First-principles data

## VNiO$_4$ (Imma, No. 74), tungsten-for-vanadium substitution, 1 of 6 replaced
M08-HX results
total magnetization of the cell: 7 Bohr magnetons
maximum local spin moment: 1.523 Bohr magnetons

## SnCsSb (P6$_3$mc, No. 186), (11-20) surface, t$_{film}$ = 4.5 Å
WC results
EA: 1.72 eV